Simulation summary

orthorhombic Ca-Ni-Zn compound Ca3Ni3Zn8 (Immm) | r2SCAN | colour CIELAB (L*) 84 | colour CIELAB (a*) 1 | colour CIELAB (b*) 3 | colour CIELAB (C*) 3